Calculated properties

the gas-phase reaction Hf(CH3O)3Cp + Si(NH2)4 → Hf(NHSi(NH2)3)(CH3O)3 + CpH (second reactant: a molecular model of an amino group; surface modeled: silicon nitride) was studied in transition-state theory with Eckart tunneling on ωB97M-V//ωB97X-D3(BJ) (remark: not checked against measurements; another of the model's groups binds in the highest saddle, which may lie too low), where its base-10 logarithm of the limiting high-pressure rate constant k_∞ in cm³ molecule⁻¹ s⁻¹ at 100 °C equals -24.0, its base-10 logarithm of the limiting high-pressure rate constant k_∞ in cm³ molecule⁻¹ s⁻¹ at 200 °C equals -22.4, its base-10 logarithm of the limiting high-pressure rate constant k_∞ in cm³ molecule⁻¹ s⁻¹ at 300 °C equals -21.3 and its base-10 logarithm of the limiting high-pressure rate constant k_∞ in cm³ molecule⁻¹ s⁻¹ at 400 °C equals -20.5.
the gas-phase ligand exchange WCl6 + Zn(C2H5)2 → W(C2H5)Cl5 + Zn(C2H5)Cl was studied in transition-state theory with Eckart tunneling on PW6B95-D3(BJ)//ωB97X-D3(BJ) (ωB97X-V for some structures) (remark: not checked against measurements), where its base-10 logarithm of the limiting high-pressure rate constant k_∞ in cm³ molecule⁻¹ s⁻¹ at 100 °C equals -21.6, its base-10 logarithm of the limiting high-pressure rate constant k_∞ in cm³ molecule⁻¹ s⁻¹ at 200 °C equals -20.2, its base-10 logarithm of the limiting high-pressure rate constant k_∞ in cm³ molecule⁻¹ s⁻¹ at 300 °C equals -19.2 and its base-10 logarithm of the limiting high-pressure rate constant k_∞ in cm³ molecule⁻¹ s⁻¹ at 400 °C equals -18.5.
the formation of Rh(SiH2Cl)Cl2(PF3)2 from RhCl(PF3)2 and SiH2Cl2 by gas-phase oxidative addition was studied in transition-state theory with Eckart tunneling on r2SCAN-D4//ωB97X-D3(BJ) (remark: the same calculation in ωB97M-V missed its lab check on rates; overstated, as the saddle lies below the reactants; may be far slower at low pressure), where its base-10 logarithm of the limiting high-pressure rate constant k_∞ in cm³ molecule⁻¹ s⁻¹ at 100 °C equals -10.3, its base-10 logarithm of the limiting high-pressure rate constant k_∞ in cm³ molecule⁻¹ s⁻¹ at 200 °C equals -11.4, its base-10 logarithm of the limiting high-pressure rate constant k_∞ in cm³ molecule⁻¹ s⁻¹ at 300 °C equals -12.2 and its base-10 logarithm of the limiting high-pressure rate constant k_∞ in cm³ molecule⁻¹ s⁻¹ at 400 °C equals -12.7.
the gas-phase silylation reaction WF6 + Si2H6 → W(SiH3)F5 + SiH3F was studied in transition-state theory with Eckart tunneling on r2SCAN-D4//ωB97X-D3(BJ) (remark: not checked against measurements), where its base-10 logarithm of the limiting high-pressure rate constant k_∞ in cm³ molecule⁻¹ s⁻¹ at 100 °C equals -41.4, its base-10 logarithm of the limiting high-pressure rate constant k_∞ in cm³ molecule⁻¹ s⁻¹ at 200 °C equals -35.7, its base-10 logarithm of the limiting high-pressure rate constant k_∞ in cm³ molecule⁻¹ s⁻¹ at 300 °C equals -31.9 and its base-10 logarithm of the limiting high-pressure rate constant k_∞ in cm³ molecule⁻¹ s⁻¹ at 400 °C equals -29.3.
the gas-phase abstraction Al(CH3CH(CH3)O)(CH3)2 + CH3 → Al(CH3CH(CH2)O)(CH3)2 + CH4 was studied in transition-state theory with Eckart tunneling on PW6B95-D3(BJ)//ωB97X-D3(BJ), where its base-10 logarithm of the limiting high-pressure rate constant k_∞ in cm³ molecule⁻¹ s⁻¹ at 100 °C equals -19.1, its base-10 logarithm of the limiting high-pressure rate constant k_∞ in cm³ molecule⁻¹ s⁻¹ at 200 °C equals -18.1, its base-10 logarithm of the limiting high-pressure rate constant k_∞ in cm³ molecule⁻¹ s⁻¹ at 300 °C equals -17.4 and its base-10 logarithm of the limiting high-pressure rate constant k_∞ in cm³ molecule⁻¹ s⁻¹ at 400 °C equals -16.8.
the gas-phase reaction HfCl4 + cyclo[CH2SiH2CH2SiH2] → Hf(CH2SiH2CH2SiH2Cl)Cl3 (second reactant: a molecular model of a carbosilane ring of two Si; surface modeled: a low-k organosilicate) was studied in transition-state theory with Eckart tunneling on ωB97M-V//ωB97X-D3(BJ) (remark: not checked against measurements; another of the model's groups binds in the highest saddle, which may lie too low), where its base-10 logarithm of the limiting high-pressure rate constant k_∞ in cm³ molecule⁻¹ s⁻¹ at 100 °C equals -28.8, its base-10 logarithm of the limiting high-pressure rate constant k_∞ in cm³ molecule⁻¹ s⁻¹ at 200 °C equals -25.8, its base-10 logarithm of the limiting high-pressure rate constant k_∞ in cm³ molecule⁻¹ s⁻¹ at 300 °C equals -23.9 and its base-10 logarithm of the limiting high-pressure rate constant k_∞ in cm³ molecule⁻¹ s⁻¹ at 400 °C equals -22.5.
Within transition-state theory with Eckart tunneling on ωB97M-V//ωB97X-D3(BJ), the gas-phase abstraction AlF3 + CH3 → AlF2 + CH3F is found to have a base-10 logarithm of the limiting high-pressure rate constant k_∞ in cm³ molecule⁻¹ s⁻¹ at 100 °C of -39.3, a base-10 logarithm of the limiting high-pressure rate constant k_∞ in cm³ molecule⁻¹ s⁻¹ at 200 °C of -33.5, a base-10 logarithm of the limiting high-pressure rate constant k_∞ in cm³ molecule⁻¹ s⁻¹ at 300 °C of -29.8 and a base-10 logarithm of the limiting high-pressure rate constant k_∞ in cm³ molecule⁻¹ s⁻¹ at 400 °C of -27.1.
the gas-phase oxidative addition Rh(Me-amd)(CO) + NH3 → RhH(Me-amd)(NH2)(CO) (Me-amd: N,N'-dimethylacetamidinate) was studied in transition-state theory with Eckart tunneling on ωB97M-V//ωB97X-D3(BJ) (remark: this method missed its lab check on rates; may be far slower at low pressure; the pair may be trapped as a complex), where its base-10 logarithm of the limiting high-pressure rate constant k_∞ in cm³ molecule⁻¹ s⁻¹ at 100 °C equals -15.7, its base-10 logarithm of the limiting high-pressure rate constant k_∞ in cm³ molecule⁻¹ s⁻¹ at 200 °C equals -15.3, its base-10 logarithm of the limiting high-pressure rate constant k_∞ in cm³ molecule⁻¹ s⁻¹ at 300 °C equals -15.0 and its base-10 logarithm of the limiting high-pressure rate constant k_∞ in cm³ molecule⁻¹ s⁻¹ at 400 °C equals -14.8.
the gas-phase protolysis Al(CH3CH(CH3)O)(CH3)2 + HCl → Al(CH3CH(CH3)O)(CH3)Cl + CH4 was studied in transition-state theory with Eckart tunneling on ωB97M-V//ωB97X-D3(BJ) (remark: this method missed its lab check on rates), where its base-10 logarithm of the limiting high-pressure rate constant k_∞ in cm³ molecule⁻¹ s⁻¹ at 100 °C equals -15.6, its base-10 logarithm of the limiting high-pressure rate constant k_∞ in cm³ molecule⁻¹ s⁻¹ at 200 °C equals -15.3, its base-10 logarithm of the limiting high-pressure rate constant k_∞ in cm³ molecule⁻¹ s⁻¹ at 300 °C equals -15.0 and its base-10 logarithm of the limiting high-pressure rate constant k_∞ in cm³ molecule⁻¹ s⁻¹ at 400 °C equals -14.8.
the ligand redistribution TiF4(g) + Al(C2H5)3(g) → Ti(C2H5)F3(g) + Al(C2H5)2F(g) was studied in transition-state theory with Eckart tunneling on PBE0-D3(BJ)//ωB97X-D3(BJ) (remark: not checked against measurements; overstated, as the saddle lies below the reactants), where its base-10 logarithm of the limiting high-pressure rate constant k_∞ in cm³ molecule⁻¹ s⁻¹ at 100 °C equals -9.6, its base-10 logarithm of the limiting high-pressure rate constant k_∞ in cm³ molecule⁻¹ s⁻¹ at 200 °C equals -10.2, its base-10 logarithm of the limiting high-pressure rate constant k_∞ in cm³ molecule⁻¹ s⁻¹ at 300 °C equals -11.0 and its base-10 logarithm of the limiting high-pressure rate constant k_∞ in cm³ molecule⁻¹ s⁻¹ at 400 °C equals -11.5.
Within transition-state theory with Eckart tunneling on r2SCAN-D4//ωB97X-D3(BJ), the formation of CoH(CH3O)(CO)2(NO) from Co(CO)2(NO) and CH3OH by gas-phase oxidative addition (remark: the same calculation in ωB97M-V missed its lab check on rates; spin-contaminated; may be far slower at low pressure) is found to have a base-10 logarithm of the limiting high-pressure rate constant k_∞ in cm³ molecule⁻¹ s⁻¹ at 100 °C of -26.9, a base-10 logarithm of the limiting high-pressure rate constant k_∞ in cm³ molecule⁻¹ s⁻¹ at 200 °C of -24.3, a base-10 logarithm of the limiting high-pressure rate constant k_∞ in cm³ molecule⁻¹ s⁻¹ at 300 °C of -22.5 and a base-10 logarithm of the limiting high-pressure rate constant k_∞ in cm³ molecule⁻¹ s⁻¹ at 400 °C of -21.3.
Ta(N(CH3)2)5 + SiH4 → Ta(N(CH3)2)4(SiH3) + HN(CH3)2 (silylation, gas phase) was studied in transition-state theory with Eckart tunneling on r2SCAN-D4//ωB97X-D3(BJ) (remark: not checked against measurements), where its base-10 logarithm of the limiting high-pressure rate constant k_∞ in cm³ molecule⁻¹ s⁻¹ at 100 °C equals -28.9, its base-10 logarithm of the limiting high-pressure rate constant k_∞ in cm³ molecule⁻¹ s⁻¹ at 200 °C equals -25.8, its base-10 logarithm of the limiting high-pressure rate constant k_∞ in cm³ molecule⁻¹ s⁻¹ at 300 °C equals -23.6 and its base-10 logarithm of the limiting high-pressure rate constant k_∞ in cm³ molecule⁻¹ s⁻¹ at 400 °C equals -22.1.
Within transition-state theory with Eckart tunneling on PW6B95-D3(BJ)//ωB97X-D3(BJ), the gas-phase reaction Hf(N(CH3)2)4 + cyclo[NHSiH2NHSiH2] → Hf(cyclo[NSiH2NHSiH2])(N(CH3)2)3 + HN(CH3)2 (second reactant: a molecular model of a silazane ring of two Si; surface modeled: silicon nitride) (remark: not checked against measurements; a structure keeps a stray imaginary mode; overstated, as the saddle lies below the reactants) is found to have a base-10 logarithm of the limiting high-pressure rate constant k_∞ in cm³ molecule⁻¹ s⁻¹ at 100 °C of -15.6, a base-10 logarithm of the limiting high-pressure rate constant k_∞ in cm³ molecule⁻¹ s⁻¹ at 200 °C of -15.6, a base-10 logarithm of the limiting high-pressure rate constant k_∞ in cm³ molecule⁻¹ s⁻¹ at 300 °C of -15.5 and a base-10 logarithm of the limiting high-pressure rate constant k_∞ in cm³ molecule⁻¹ s⁻¹ at 400 °C of -15.5.
Within transition-state theory with Eckart tunneling on ωB97M-V//ωB97X-D3(BJ), the gas-phase abstraction Mo(N(CH3)2)4 + H → Mo(CH3NCH2)(N(CH3)2)3 + H2 (remark: not checked against measurements; in ωB97M-V at 300 °C it's limited by collisions, so only an upper bound; part of the path wasn't followed, so the barrier may be higher; overstated, as the saddle lies below the reactants) is found to have a base-10 logarithm of the limiting high-pressure rate constant k_∞ in cm³ molecule⁻¹ s⁻¹ at 100 °C of -8.7, a base-10 logarithm of the limiting high-pressure rate constant k_∞ in cm³ molecule⁻¹ s⁻¹ at 200 °C of -8.6, a base-10 logarithm of the limiting high-pressure rate constant k_∞ in cm³ molecule⁻¹ s⁻¹ at 300 °C of -8.6 and a base-10 logarithm of the limiting high-pressure rate constant k_∞ in cm³ molecule⁻¹ s⁻¹ at 400 °C of -8.6.
the homogeneous gas reaction ZrCl4 + SiH3 → ZrCl3 + SiH3Cl (abstraction route) was studied in transition-state theory with Eckart tunneling on ωB97M-V//ωB97X-D3(BJ) (remark: not checked against measurements), where its base-10 logarithm of the limiting high-pressure rate constant k_∞ in cm³ molecule⁻¹ s⁻¹ at 100 °C equals -14.7, its base-10 logarithm of the limiting high-pressure rate constant k_∞ in cm³ molecule⁻¹ s⁻¹ at 200 °C equals -14.3, its base-10 logarithm of the limiting high-pressure rate constant k_∞ in cm³ molecule⁻¹ s⁻¹ at 300 °C equals -13.9 and its base-10 logarithm of the limiting high-pressure rate constant k_∞ in cm³ molecule⁻¹ s⁻¹ at 400 °C equals -13.6.
the reaction SnCl4(g) + SiH3N(CH3)2(g) → Sn(N(CH3)2)Cl3(g) + SiH3Cl(g) (ligand exchange) was studied in transition-state theory with Eckart tunneling on CCSD(T)//ωB97X-D3(BJ) (remark: not checked against measurements; its basis overbinds saddles with such heavy atoms, so the barrier is probably too low), where its base-10 logarithm of the limiting high-pressure rate constant k_∞ in cm³ molecule⁻¹ s⁻¹ at 100 °C equals -19.7, its base-10 logarithm of the limiting high-pressure rate constant k_∞ in cm³ molecule⁻¹ s⁻¹ at 200 °C equals -18.9, its base-10 logarithm of the limiting high-pressure rate constant k_∞ in cm³ molecule⁻¹ s⁻¹ at 300 °C equals -18.3 and its base-10 logarithm of the limiting high-pressure rate constant k_∞ in cm³ molecule⁻¹ s⁻¹ at 400 °C equals -17.8.
the gas-phase protolysis Pt(MeCp)(CH3)3 + HI → Pt(CH3)3I + MeCpH (MeCpH: 1-methylcyclopentadiene) was studied in transition-state theory with Eckart tunneling on r2SCAN-D4//ωB97X-D3(BJ) (remark: the same calculation in ωB97M-V missed its lab check on rates), where its base-10 logarithm of the limiting high-pressure rate constant k_∞ in cm³ molecule⁻¹ s⁻¹ at 100 °C equals -19.0, its base-10 logarithm of the limiting high-pressure rate constant k_∞ in cm³ molecule⁻¹ s⁻¹ at 200 °C equals -18.0, its base-10 logarithm of the limiting high-pressure rate constant k_∞ in cm³ molecule⁻¹ s⁻¹ at 300 °C equals -17.2 and its base-10 logarithm of the limiting high-pressure rate constant k_∞ in cm³ molecule⁻¹ s⁻¹ at 400 °C equals -16.7.
the gas-phase reaction WF6 + Si(OH)(CH3)(OSiH3)2 → W(OSi(CH3)(OSiH3)2)F5 + HF (second reactant: a molecular model of a silanol beside a methyl; surface modeled: a low-k organosilicate) was studied in transition-state theory with Eckart tunneling on PBE0-D3(BJ)//ωB97X-D3(BJ) (remark: not checked against measurements), where its base-10 logarithm of the limiting high-pressure rate constant k_∞ in cm³ molecule⁻¹ s⁻¹ at 100 °C equals -23.3, its base-10 logarithm of the limiting high-pressure rate constant k_∞ in cm³ molecule⁻¹ s⁻¹ at 200 °C equals -21.8, its base-10 logarithm of the limiting high-pressure rate constant k_∞ in cm³ molecule⁻¹ s⁻¹ at 300 °C equals -20.8 and its base-10 logarithm of the limiting high-pressure rate constant k_∞ in cm³ molecule⁻¹ s⁻¹ at 400 °C equals -20.1.
the gas-phase abstraction Al(CH3)3 + CH3 → Al(CH2)(CH3)2 + CH4 was studied in transition-state theory with Eckart tunneling on PW6B95-D3(BJ)//ωB97X-D3(BJ), where its base-10 logarithm of the limiting high-pressure rate constant k_∞ in cm³ molecule⁻¹ s⁻¹ at 100 °C equals -16.8, its base-10 logarithm of the limiting high-pressure rate constant k_∞ in cm³ molecule⁻¹ s⁻¹ at 200 °C equals -15.9, its base-10 logarithm of the limiting high-pressure rate constant k_∞ in cm³ molecule⁻¹ s⁻¹ at 300 °C equals -15.3 and its base-10 logarithm of the limiting high-pressure rate constant k_∞ in cm³ molecule⁻¹ s⁻¹ at 400 °C equals -14.9.
the gas-phase silylation TiI4 + SiHCl3 → Ti(SiCl3)I3 + HI was studied in transition-state theory with Eckart tunneling on PBE0-D3(BJ)//ωB97X-D3(BJ) (remark: not checked against measurements), where its base-10 logarithm of the limiting high-pressure rate constant k_∞ in cm³ molecule⁻¹ s⁻¹ at 100 °C equals -38.2, its base-10 logarithm of the limiting high-pressure rate constant k_∞ in cm³ molecule⁻¹ s⁻¹ at 200 °C equals -33.2, its base-10 logarithm of the limiting high-pressure rate constant k_∞ in cm³ molecule⁻¹ s⁻¹ at 300 °C equals -29.8 and its base-10 logarithm of the limiting high-pressure rate constant k_∞ in cm³ molecule⁻¹ s⁻¹ at 400 °C equals -27.5.
Within transition-state theory with Eckart tunneling on CCSD(T)//ωB97X-D3(BJ), the ligand redistribution SiF4(g) + SiH3N(CH3)2(g) → SiF3N(CH3)2(g) + SiH3F(g) (remark: not checked against measurements) is found to have a base-10 logarithm of the limiting high-pressure rate constant k_∞ in cm³ molecule⁻¹ s⁻¹ at 100 °C of -22.4, a base-10 logarithm of the limiting high-pressure rate constant k_∞ in cm³ molecule⁻¹ s⁻¹ at 200 °C of -20.9, a base-10 logarithm of the limiting high-pressure rate constant k_∞ in cm³ molecule⁻¹ s⁻¹ at 300 °C of -19.9 and a base-10 logarithm of the limiting high-pressure rate constant k_∞ in cm³ molecule⁻¹ s⁻¹ at 400 °C of -19.1.
the formation of IrH(NH2)Cl3 from IrCl3 and NH3 by gas-phase oxidative addition was studied in transition-state theory with Eckart tunneling on PBE0-D3(BJ)//ωB97X-D3(BJ) (remark: the same calculation in ωB97M-V missed its lab check on rates; needs a change of spin, so may be far slower; may be far slower at low pressure; the pair may be trapped as a complex; strong spin-orbit coupling is left out), where its log10(k_∞/cm³ molecule⁻¹ s⁻¹) at 100 °C on the triplet surface equals -11.7, its log10(k_∞/cm³ molecule⁻¹ s⁻¹) at 200 °C on the triplet surface equals -12.1, its log10(k_∞/cm³ molecule⁻¹ s⁻¹) at 300 °C on the triplet surface equals -12.3 and its log10(k_∞/cm³ molecule⁻¹ s⁻¹) at 400 °C on the triplet surface equals -12.4.
the homogeneous gas reaction IrCl3 + SiH3 → IrCl2 + SiH3Cl (abstraction route) was studied in transition-state theory with Eckart tunneling on r2SCAN-D4//ωB97X-D3(BJ) (remark: not checked against measurements; in ωB97M-V at 300 °C it's limited by collisions, so only an upper bound; overstated, as the saddle lies below the reactants; strong spin-orbit coupling is left out), where its base-10 logarithm of the limiting high-pressure rate constant k_∞ in cm³ molecule⁻¹ s⁻¹ at 100 °C equals -9.4, its base-10 logarithm of the limiting high-pressure rate constant k_∞ in cm³ molecule⁻¹ s⁻¹ at 200 °C equals -9.3, its base-10 logarithm of the limiting high-pressure rate constant k_∞ in cm³ molecule⁻¹ s⁻¹ at 300 °C equals -9.3 and its base-10 logarithm of the limiting high-pressure rate constant k_∞ in cm³ molecule⁻¹ s⁻¹ at 400 °C equals -9.3.
the gas-phase ligand exchange Ni(CH2CHCH2)Cp + AlCl3 → Ni(CH2CHCH2)Cl + AlCpCl2 was studied in transition-state theory with Eckart tunneling on PBE0-D3(BJ)//ωB97X-D3(BJ) (remark: not checked against measurements; in ωB97M-V at 300 °C it's limited by the products' separation, so only an upper bound; overstated, as the saddle lies below the reactants), where its base-10 logarithm of the limiting high-pressure rate constant k_∞ in cm³ molecule⁻¹ s⁻¹ at 100 °C equals -20.2, its base-10 logarithm of the limiting high-pressure rate constant k_∞ in cm³ molecule⁻¹ s⁻¹ at 200 °C equals -17.6, its base-10 logarithm of the limiting high-pressure rate constant k_∞ in cm³ molecule⁻¹ s⁻¹ at 300 °C equals -15.8 and its base-10 logarithm of the limiting high-pressure rate constant k_∞ in cm³ molecule⁻¹ s⁻¹ at 400 °C equals -14.6.